Calculated properties

At the DFT (r2SCAN) level, trigonal Cu2PbK3F9 (#164) shows a magnetisation μ_0M of 0.10 T and a spin polarization at E_F of -100 %.

According to DFT (r2SCAN), orthorhombic RhNi2Ba (#59) has a DOS at the Fermi level of 0.65 per eV per atom.

At the DFT (r2SCAN) level, tetragonal Pt2Cr (#139) shows a magnetization M of 0.00 μB per atom.

At the DFT (r2SCAN) level, trigonal Zn2Ba2O2TeSe (#156) shows a stiffness coefficient c11 of 90.7 GPa, a stiffness coefficient c12 of 45.3 GPa, a stiffness coefficient c13 of 29.6 GPa, a stiffness coefficient c33 of 74.8 GPa, a stiffness coefficient c44 of 24.6 GPa and a stiffness coefficient c14 of 1.6 GPa.